compound, symmetry, system, functional, remark, result, lab value
K3AlAs2, P-1, "K vacancy, site 2i at 0.22 0.58 0.26", r²SCAN+rVV10 with HSE06 band edges, further charges may be stable, (0/-) charge transition level above the VBM 0.38 eV; (0/-) charge transition level below the CBM 0.78 eV, -
orthorhombic AgTl2Br2Cl, Cmc21, -, r²SCAN+rVV10, -, average volume per atom 30.9 Å³/atom, -
trigonal MnNiSe2, P-3m1, "(10-10) surface plane, Se-terminated, with NiMn beneath", r2SCAN, -, "surface relaxation Δz of the outer Se atoms (relative to the slab center, outward positive) -0.02 angstrom", -
ramsdellite TiO2, Pnma, "(100) surface plane, O-terminated, with Ti beneath, from the bulk band edges", HSE06, -, valence band maximum below the vacuum level 8.97 eV, TiO2 (phase not stated): ionisation energy 7.3 eV